DFT results

Compound, Space group, System, experiment, Method, Remark, ΔH_f [eV per atom]
TiP₂S₆, Fdd2, -, -, revPBE, doubtful: it includes the strain energy of another functional's geometry, -0.56
Sc2OSeTe, P1, -, -, MACE-MPA-0 (machine-learned potential), -, -2.00
NbBiPb₂O₆, Pmm2, -, -, LDA, doubtful: it includes the strain energy of another functional's geometry, -1.88
Ti₂PbSrO₆, P4mm, -, -, SevenNet-l3i5+D3(BJ) (machine-learned potential), -, -2.80
caesium lithium tungstate (CsLiWO₄), F4̄3m, -, -, r²SCAN, -, -2.42
C₃Si₅, R3m, -, -, PET-MAD-S 1.6 (machine-learned potential), -, 0.20
Er2Ni12As7, P-6, -, -, PBE, -, -0.53
KCrSi3O8, P-1, -, -, PBE+U, -, -2.94
Hg₃NF₃, Pm3̄m, -, -, PBEsol, -, -0.54
AlInMgO₄, R3m, -, -, PBEsol, -, -2.37
Ga₂Sc₃N₅, I4/mmm, -, -, PBE, -, -1.06
Al₄Nb₃Ta₃, Amm2, -, -, MACE-MPA-0 (machine-learned potential), -, -0.21
ZrGe2O6, C222, -, -, PBE, doubtful: it includes the strain energy of another functional's geometry, -2.08
CdZnSeTe, P3m1, -, -, PET-OMat-S (machine-learned potential), -, -0.50
Sb2O3, P-421c, -, "Sb2O3 (II, octahedral, Fd-3m): formation enthalpy = -166.6 kcal/mol (298 K)", PBE+D3(BJ), doubtful: it includes the strain energy of another functional's geometry, -1.28
NaLaZr2O6, Pmma, Pmma order with 33% unlike pairs, -, LDA, doubtful: it includes the strain energy of another functional's geometry, -3.54
Ni₃CoSi₄, R3, -, -, PBE, -, -0.46
pyrochlore Lu2Ti2O7, Fd-3m, -, -, LDA, doubtful: it includes the strain energy of another functional's geometry, -3.71
CdPtBr6, R-3m, -, -, PET-MAD-S 1.6+D3(BJ) (machine-learned potential), -, -0.76
InGa₂BAs₄, Pm, -, -, PW91, doubtful: it includes the strain energy of another functional's geometry, -0.06
Ga₃InP₃As, P3m1, -, -, PBE, -, -0.32
YSiGeNbO₈, I4̄m2, -, -, LDA, -, -2.97
OsSr₂NaS₆, Fm3̄m, -, -, LDA, doubtful: it includes the strain energy of another functional's geometry, -0.87
BiTaK₂O₆, Fm3̄m, -, -, PBEsol, -, -1.94